At the r2SCAN+rVV10 level, Fe2SBr2 (space group No. 12) shows a formation enthalpy of -0.6 eV per atom.
According to DFT (r2SCAN), Ba3YInSb4 (space group No. 62) has a formation enthalpy of -1.1 eV per atom.
According to DFT (r2SCAN), HfTi2O6 (space group No. 15) has a formation enthalpy of -3.5 eV per atom.
At the DFT (r2SCAN) level, LaYGa2O6 (space group Fddd) shows a formation enthalpy of -3.0 eV per atom.
At the r2SCAN+rVV10 level, BeSnBi2 (space group No. 139) shows a formation enthalpy of 0.4 eV per atom.
According to r2SCAN+rVV10, Ga3P4 (space group No. 8) has a formation enthalpy of -0.4 eV per atom.
According to DFT (r2SCAN), Ba2AgO3 (space group No. 71) has a formation enthalpy of -2.0 eV per atom.
At the DFT-PBEsol level, Cr2Cd2C (space group No. 164) shows a formation enthalpy of 0.0 eV per atom.
At the r2SCAN+rVV10 level, Rh2SiSe5 (space group No. 8) shows a formation enthalpy of -0.4 eV per atom.
According to r2SCAN+rVV10, TlPb2BiSe4 (space group No. 123) has a formation enthalpy of -0.5 eV per atom.
At the r2SCAN+rVV10 level, MgV2Se4 (space group No. 12) shows a formation enthalpy of -1.1 eV per atom.
According to r2SCAN+rVV10, YAu3P2 (space group P-3m1) has a formation enthalpy of -0.5 eV per atom.
According to DFT (r2SCAN), Nb7B2 (space group No. 127) has a formation enthalpy of -0.3 eV per atom.
At the r2SCAN+rVV10 level, TiTaBi2 (space group Cm) shows a formation enthalpy of -0.1 eV per atom.
At the r2SCAN+U level, Ni3SnTeO8 (space group No. 166) shows a formation enthalpy of -1.0 eV per atom.
At the DFT (r2SCAN) level, Mg2HfGeO6 (space group No. 14) (NSP calculation) shows a formation enthalpy of -2.9 eV per atom.
According to r2SCAN+U+rVV10, V2MoO7 (space group No. 2) has a formation enthalpy of -2.2 eV per atom.
According to r2SCAN+U, Bi10Fe8O27 (space group No. 8) has a formation enthalpy of -1.5 eV per atom.
According to r2SCAN+rVV10, Ge3S5 (space group No. 4) has a formation enthalpy of -0.3 eV per atom.
At the r2SCAN+rVV10 level, FeIn2Se4 (space group No. 121) shows a formation enthalpy of -0.6 eV per atom.
According to r2SCAN+U, Ti2GeO5 (space group No. 61) has a formation enthalpy of -2.8 eV per atom.
According to r2SCAN+U, InVO3 (space group No. 54) has a formation enthalpy of -2.2 eV per atom.
At the DFT (r2SCAN) level, Ba3RhSe5 (space group No. 193) shows a formation enthalpy of -1.6 eV per atom.
At the r2SCAN+rVV10 level, SrMg4O5 (space group No. 79) shows a formation enthalpy of -2.8 eV per atom.
At the DFT (r2SCAN) level, PbMg2O4 (space group No. 74) shows a formation enthalpy of -2.1 eV per atom.
At the DFT (r2SCAN) level, Co3NiSi8 (space group No. 221) shows a formation enthalpy of -0.4 eV per atom.
According to r2SCAN+D4, TiAg2 (space group P6/mmm) has a formation enthalpy of 0.1 eV per atom.
At the DFT (r2SCAN) level, ZrTcZn4 (space group No. 216) shows a formation enthalpy of -0.3 eV per atom.
According to DFT (r2SCAN), Mn3CSb (space group No. 166) has a formation enthalpy of -0.1 eV per atom.
At the r2SCAN+rVV10 level, CuRu2OI6 (space group No. 8) shows a formation enthalpy of -0.2 eV per atom.
At the r2SCAN+rVV10 level, CoGeS4 (space group No. 166) shows a formation enthalpy of -0.3 eV per atom.
According to DFT (r2SCAN), Ca3TiO5 (space group No. 62) has a formation enthalpy of -3.3 eV per atom.